{"formula": "Ba₃Si₆O₉N₄", "sg": "P3", "xc": "r2SCAN", "bulk modulus [GPa]": 93}
{"formula": "inverse Heusler CoFe₂Si", "sg": "F4̄3m", "xc": "PBEsol", "bulk modulus [GPa]": 248}
{"formula": "PdSc₂", "sg": "Fd3̄m", "xc": "r²SCAN+rVV10", "bulk modulus [GPa]": 98}
{"formula": "InGeSe₃", "sg": "P3̄1m", "xc": "r2SCAN", "bulk modulus [GPa]": 23}
{"formula": "colquiriite-type AlSrLiF₆", "xc": "r2SCAN", "bulk modulus [GPa]": 66}
{"formula": "Ir₃Rh₅", "sg": "P4/mmm", "xc": "r2SCAN", "bulk modulus [GPa]": 317}
{"formula": "MnSnTeO6", "sg": "P321", "xc": "r²SCAN+U", "bulk modulus [GPa]": 152}
{"formula": "AlGeTe₃", "sg": "P3̄1m", "xc": "r²SCAN+rVV10", "bulk modulus [GPa]": 29}
{"formula": "Fe₁₁Si₅", "sg": "Pm3̄m", "xc": "r2SCAN", "bulk modulus [GPa]": 230}
{"formula": "FeCd₁₂Hg₁₁O₂₄", "sg": "C2/m", "xc": "r2SCAN", "bulk modulus [GPa]": 57}
{"formula": "HgMgSc₂", "sg": "Fm3̄m", "xc": "r2SCAN", "bulk modulus [GPa]": 69}
{"formula": "Ta₂TiB₂", "sg": "P4/mbm", "xc": "r2SCAN", "bulk modulus [GPa]": 247}
{"formula": "W₃Nb₅", "sg": "R3̄m", "xc": "r2SCAN", "bulk modulus [GPa]": 221}
{"formula": "antiperovskite InSc₃C", "xc": "r²SCAN+rVV10", "bulk modulus [GPa]": 106}
{"formula": "KNa3WO5", "sg": "C2/m", "xc": "r²SCAN+rVV10", "bulk modulus [GPa]": 58}
{"formula": "ZrTaSb", "sg": "I4/mmm", "xc": "PBEsol", "bulk modulus [GPa]": 145}